Task: estimate the r2SCAN+D4 result for NH4P (P21/c).
Answer: energy above competing phases 90 meV/atom

Q: What does DFT (r2SCAN) give for Mg4Pd3Bi (P4/mmm)?
A: The energy above competing phases is 68 meV/atom.

Q: What does DFT (r2SCAN) give for WCoSi (Imma)?
A: The energy above competing phases is 9 meV/atom and the states at Fermi level is 0.46 per eV per atom.

Q: What does r2SCAN+U+rVV10 give for Rb2NiMnBr6 (P4/mbm)?
A: The energy above competing phases is 36 meV/atom.

Q: What does DFT (r2SCAN) give for Au3In2Bi (R-3m)?
A: The energy above competing phases is 4 meV/atom.

Task: estimate the r2SCAN+rVV10 result for BaSrI3 (Cmc21).
Answer: energy above competing phases 33 meV/atom

Task: estimate the r2SCAN+U result for NaV2F6 (P42nm).
Answer: energy above competing phases -4 meV/atom

Q: What does DFT (r2SCAN) give for CoPd2Be3 (P4/mmm)?
A: The energy above competing phases is 25 meV/atom and the states at Fermi level is 0.25 per eV per atom.

Task: estimate the DFT (r2SCAN) result for BaSrPI (R-3m).
Answer: energy above competing phases 7 meV/atom

Task: estimate the DFT (r2SCAN) result for Li2AuBi (P-3m1).
Answer: energy above competing phases 50 meV/atom and states at Fermi level 0.18 per eV per atom

Task: estimate the DFT (r2SCAN) result for Y2Os2Al2B (I4/mmm).
Answer: energy above competing phases 24 meV/atom

Task: estimate the DFT (r2SCAN) result for ScZr3N5 (Cm).
Answer: energy above competing phases 58 meV/atom

Q: What does DFT (r2SCAN) give for Cs2LuAlO4 (P21)?
A: The energy above competing phases is 17 meV/atom.

Task: estimate the DFT (r2SCAN) result for K2WTcO6 (P4/mmm).
Answer: energy above competing phases 5 meV/atom

Q: What does DFT (r2SCAN) give for RbFe(OH)F3 (Pnma)?
A: The energy above competing phases is 15 meV/atom.

Q: What does r2SCAN+U give for Ca4FeO5 (R-3m)?
A: The energy above competing phases is 27 meV/atom.

Task: estimate the r2SCAN+rVV10 result for La2MgSb4 (P-4m2).
Answer: energy above competing phases 30 meV/atom and states at Fermi level 0.22 per eV per atom

Task: estimate the r2SCAN+rVV10 result for Ba3Gd2Th5As10 (R-3m).
Answer: energy above competing phases 10 meV/atom, cohesive energy 5.50 eV/atom and states at Fermi level 0.21 per eV per atom

Task: estimate the DFT (PBE) result for Ti2Nb7V (P4mm).
Answer: energy above competing phases 43 meV/atom

Task: estimate the r2SCAN+rVV10 result for Li2Ca3Sb4 (P21/c).
Answer: energy above competing phases 64 meV/atom

Task: estimate the r2SCAN+U result for Mn2OF2 (Cc).
Answer: energy above competing phases 46 meV/atom

Task: estimate the DFT (r2SCAN) result for SrTi2O5 (Pmmn).
Answer: energy above competing phases 16 meV/atom

Task: estimate the r2SCAN+U result for NaMnSbO3 (P-1).
Answer: energy above competing phases 76 meV/atom

Q: What does optB86b-vdW give for Pd3S4Br2 (C2/m)?
A: The energy above competing phases is 25 meV/atom.

Task: estimate the DFT (r2SCAN) result for La4Y2OsCd2 (Immm).
Answer: energy above competing phases 61 meV/atom and states at Fermi level 0.97 per eV per atom

Q: What does DFT (r2SCAN) give for GeRuO4 (I41md)?
A: The energy above competing phases is 5 meV/atom.

Task: estimate the r2SCAN+U result for InVF6 (Imma).
Answer: energy above competing phases 23 meV/atom

Task: estimate the r2SCAN+rVV10 result for NiCr2S2Cl4 (P-1).
Answer: energy above competing phases 62 meV/atom

Task: estimate the DFT (r2SCAN) result for NaMn2CuAs2 (I41md).
Answer: energy above competing phases 30 meV/atom

Task: estimate the DFT (r2SCAN) result for calcium carbide (P3121).
Answer: energy above competing phases 103 meV/atom

Q: What does DFT (r2SCAN) give for Fe6Co9Cu (P4/mmm)?
A: The energy above competing phases is 39 meV/atom and the states at Fermi level is 0.37 per eV per atom.

Task: estimate the DFT (r2SCAN) result for La2Cd3Pb3 (Pmmm).
Answer: energy above competing phases 8 meV/atom